DFT results

BaPtCd<sub>3</sub> in I4mm was studied in r2SCAN meta-GGA, where its density of states within about 0.2 eV of the Fermi level equals 0.466 states/eV per atom.
BiTeF in P3m1 (under uniaxial strain of +1.6% in the [11-20] direction) was studied in DFT-LDA (remark: doubtful: it relaxed to a cell whose proportions differ from the given one's by over 8%), where its lowest optical phonon at the zone centre (negative if imaginary) equals 101.3 cm⁻¹.
Within GGA-PBEsol, NbAl<sub>3</sub> in R-3m is found to have a volume of 15.6 Å³ per atom.
Within evGW@r²SCAN, SiTe in Cmc2<sub>1</sub> (-1% (010) biaxial strain) is found to have a calculated band gap of 1.24 eV. Measurements on unstrained SiTe (amorphous) find an optical gap of 1.24 eV (mobility edge to mobility edge transition, pump-probe reflectivity).
Within r2SCAN meta-GGA, Cs<sub>6</sub>B<sub>2</sub>SO<sub>5</sub> in Pm is found to have a highest zone-centre vibration of the computed cell of 1329 cm⁻¹ and an energy of mixing from Cs3BO3 and Cs3BS3 in the P63/m structure of 2.685 meV/atom.
CrAg5 in Cmmm was studied in GGA-PBEsol (remark: doubtful: it relaxed to a cell whose proportions differ from the given one's by over 8%), where its volume equals 16.5 Å³ per atom.
SrNi<sub>2</sub>Si<sub>2</sub> in I4/mmm (-1.2% (001) biaxial strain) was studied in r2SCAN meta-GGA, where its volume equals 16.6 Å³ per atom.
HgGa<sub>2</sub>PbBr<sub>4</sub> in C2/m was studied in PET-OMat-S (machine-learned potential), where its shear modulus (Hill average) equals 5.30 GPa, its Young's modulus (Hill average) equals 13.09 GPa, its Poisson's ratio (Hill average) equals 0.235, its longitudinal speed of sound in a polycrystal equals 1.703 km/s, its transverse speed of sound in a polycrystal equals 1.003 km/s and its elastic Debye temperature equals 102.0 K.
Within GW (G₀W₀@HSE06), Sn3SeS5 in P3m1 (+0.75% biaxial strain in the (0001) plane) is found to have a calculated band gap of 2.02 eV.
Within PET-OMat-S (machine-learned potential), PbZnSnS3 in P3m1 (remark: doubtful: it relaxed to a cell whose proportions differ from the given one's by over 8%) is found to have an energy of formation of -0.46 eV per atom.
Ba<sub>2</sub>GeO<sub>4</sub> in Ama2 was studied in mBEEF, where its mean electron mass equals 0.44 electron masses.
Li2PbGeTe3Se in Cm was studied in GGA-PBEsol (remark: doubtful), where its mean electronic relative permittivity equals 12.58 and its long-wavelength refractive index (mean over directions) equals 3.547.